DFT results

a-InZnO (In:Zn = 1:5), H atom (neighbours Zn at 1.69 Å (which has 4 O), Zn at 1.73 Å (3 O); nearest O at 2.31 and 2.50 Å) at interstitial H (charge 0; as H on metal; nearest metals Zn at 1.7 Å, Zn at 1.7 Å, Zn at 2.4 Å, Zn at 2.7 Å and Zn at 2.8 Å)
functional: LAK on r2SCAN geometries
remark: a learned potential made the glass; this form is never the stable one in HSE06
isotropic ¹H hyperfine coupling: 523 MHz
principal ¹H hyperfine value (smallest in size): 522 MHz
principal ¹H hyperfine value (middle in size): 523 MHz
principal ¹H hyperfine value (largest in size): 524 MHz

a-InZnO (In:Zn = 1:2), H atom (neighbours Zn at 1.76 Å (which has 4 O), Zn at 1.78 Å (3 O); nearest O at 2.35 and 2.64 Å) with the most spin in its sphere at interstitial H (charge 0; as H on metal; nearest metals Zn at 1.8 Å, Zn at 1.8 Å, In at 3.0 Å, In at 3.1 Å and Zn at 3.2 Å)
functional: LAK on r2SCAN geometries
remark: a learned potential made the glass; the structure isn't a minimum in HSE06; this form is never the stable one in HSE06
isotropic ¹H hyperfine coupling: 649 MHz
principal ¹H hyperfine value (smallest in size): 648 MHz
principal ¹H hyperfine value (middle in size): 649 MHz
principal ¹H hyperfine value (largest in size): 651 MHz

reduced-density amorphous InGaZnO$_4$ (ρ = 5.53 g cm⁻³), H atom (neighbours In at 1.97 Å (which has 4 O), In at 1.98 Å (5 O), In at 2.40 Å (4 O); nearest O at 2.43 and 2.50 Å) at an O vacancy holding one H (charge 0; as H on metal; the missing O was bonded to 3 In and 1 Zn; nearest metals In at 1.8 Å, Zn at 2.2 Å, In at 2.5 Å, In at 2.7 Å and In at 2.8 Å)
functional: r²SCAN
remark: not checked against measurements; a learned potential made the glass; it may ionize in a larger cell; this form is never the stable one in HSE06
isotropic ¹H hyperfine coupling: 71.3 MHz
principal ¹H hyperfine value (smallest in size): 68.1 MHz
principal ¹H hyperfine value (middle in size): 68.5 MHz
principal ¹H hyperfine value (largest in size): 77.3 MHz

amorphous multicomponent oxide with In, Ga and Zn cations in a mole ratio of 1:1:2, H atom (neighbours Zn at 1.68 Å (which has 3 O), In at 1.88 Å (5 O); nearest O at 2.73 and 2.77 Å) at an O vacancy holding one H (charge 0; as H on metal; the missing O was bonded to 3 In and 1 Zn; nearest metals Zn at 1.9 Å, In at 2.2 Å, In at 2.8 Å, In at 3.4 Å and Zn at 3.8 Å)
functional: r²SCAN
remark: not checked against measurements; a learned potential made the glass; this form is never the stable one in HSE06
isotropic ¹H hyperfine coupling: 12.3 MHz
principal ¹H hyperfine value (smallest in size): 10.5 MHz
principal ¹H hyperfine value (middle in size): 10.8 MHz
principal ¹H hyperfine value (largest in size): 15.5 MHz